DFT results

AsO₆SbSr(112̄0) surface (P312), 5.1 Å thick film; HSEsol (remark: doubtful: it includes the strain energy of another functional's geometry); γ_surf: 1.0 J/m2
lead(II) titanate(010) surface (C2/m), 7.6 Å thick film; SOGGA (remark: doubtful: it includes the strain energy of another functional's geometry); γ_surf: 0.5 J/m2
NiPt₂(001) surface (I4/mmm), 22.0 Å thick film; r2SCAN meta-GGA; γ_surf: 1.8 J/m2
BeCdSe₂(010) surface (Pmc2₁), 13.9 Å thick film; PBEsol+D3(BJ) (remark: doubtful: it includes the strain energy of another functional's geometry); γ_surf: 0.6 J/m2
BaGaZn(010) surface (Pnma), 9.7 Å thick film; r2SCAN+D4+SOC (remark: doubtful: it includes the strain energy of another functional's geometry); γ_surf: 0.6 J/m2
IrPt₃(311) surface (Pm3̄m), 11.7 Å thick film; r2SCAN meta-GGA; γ_surf: 2.1 J/m2
NiSeSi(100) surface (Pca2₁), 8.5 Å thick film; DFT-LDA (remark: doubtful: it includes the strain energy of another functional's geometry); γ_surf: 1.1 J/m2
IrRu(110) surface (I4₁/amd), 9.4 Å thick film; DFT-LDA (remark: doubtful: it includes the strain energy of another functional's geometry); γ_surf: 3.9 J/m2
AgAlSr₂(010) surface (P2₁/m), 7.0 Å thick film; HSE06 hybrid DFT (remark: doubtful: it includes the strain energy of another functional's geometry); γ_surf: 0.6 J/m2
CsAuF6 (R-3), (11-20) surface, 8.0 Å film; DFT (PBEsol); γ_surf: 0.1 J/m2
CdNaS₃Sb(001) surface (C2/c), 16.5 Å thick film; r2SCAN meta-GGA; γ_surf: 0.1 J/m2
AuCu5Sn6 (P-31m), (11-20) surface, 7.2 Å film; HISS (remark: doubtful: it includes the strain energy of another functional's geometry); γ_surf: 0.8 J/m2
Zr2PtSi2 (P4/mbm), (100) surface, 6.3 Å film; r2SCAN meta-GGA; γ_surf: 1.9 J/m2
NiPt₂W(100) surface (I4/mmm), 7.6 Å thick film; r2SCAN meta-GGA; γ_surf: 2.6 J/m2
Cr₇V(100) surface (I4/mmm), 8.0 Å thick film; HSE06 hybrid DFT (remark: doubtful: it includes the strain energy of another functional's geometry); γ_surf: 3.8 J/m2
BaYCuSe3 (P21/m), (010) surface, 4.1 Å film; PET-OMat-S (machine-learned potential); γ_surf: 0.4 J/m2
MgZr₂(101̄1) surface (C2/m), 8.2 Å thick film; r2SCAN+SOC (remark: doubtful: it includes the strain energy of another functional's geometry); γ_surf: 1.5 J/m2
Al₃NbPd₂(101) surface (P4/mmm), 14.1 Å thick film; r2SCAN+SOC (remark: doubtful: it includes the strain energy of another functional's geometry); γ_surf: 1.9 J/m2
hafnium(IV) oxide(010) surface (C2/m), 11.8 Å thick film; HSE06 hybrid DFT; γ_surf: 1.6 J/m2
GaMgSc(101̄0) surface (P6₃/mmc), 16.4 Å thick film; optB88-vdW (remark: doubtful: it includes the strain energy of another functional's geometry); γ_surf: 1.6 J/m2
ordered Sn₀.₂₅Ge₀.₇₅Se₀.₇₅Te₀.₂₅(010) surface (Cm), 8.1 Å thick film; r2SCAN meta-GGA; γ_surf: 0.2 J/m2
MgZr2Ir3 (P4/mmm), (101) surface, 12.4 Å film; r2SCAN+SOC; γ_surf: 2.3 J/m2
Rh₃Si(101) surface (I4/mcm), 6.5 Å thick film; MS1 (remark: doubtful: it includes the strain energy of another functional's geometry); γ_surf: 2.2 J/m2
SrAuP (Cmc21), (010) surface, 11.5 Å film; SevenNet-l3i5 (machine-learned potential); γ_surf: 0.6 J/m2
Ir₅Rh₄(001) surface (I4/mmm), 7.6 Å thick film; DFT (PBEsol); γ_surf: 3.2 J/m2
Au₄CaSc(101) surface (P4/mmm), 13.3 Å thick film; r2SCAN+rVV10+SOC (remark: doubtful: it includes the strain energy of another functional's geometry); γ_surf: 1.5 J/m2
L10 CoNi(110) surface (P4/mmm), 3.4 Å thick film; SevenNet-l3i5 (machine-learned potential); γ_surf: 2.1 J/m2
BaMgO₅Y₂(100) surface (Immm), 5.6 Å thick film; SevenNet-0 (machine-learned potential); γ_surf: 1.2 J/m2
Al₂CuNi₃(100) surface (Cmmm), 5.2 Å thick film; DFT (PBEsol); γ_surf: 2.3 J/m2
Al₂Pd₃Zn₂(0001) surface (R3̄m), 13.6 Å thick film; DFT (PBEsol); γ_surf: 1.3 J/m2
Mn2Fe2Co3 (I4/mmm), (101) surface, 8.2 Å film; MEAM (force field); γ_surf: 2.2 J/m2
CuHgInTe₃(010) surface (Cm), 6.7 Å thick film; r2SCAN+D3(BJ)-ATM+SOC (remark: doubtful: it includes the strain energy of another functional's geometry); γ_surf: 0.4 J/m2